Computed values

CdPbTe2 (space group No. 156) by DFT-PBEsol → electron effective mass 0.30 mₑ
Ti2ThO6 (space group No. 15), +1% axial strain in the [010] direction by r2SCAN+rVV10 → electron effective mass 3.11 mₑ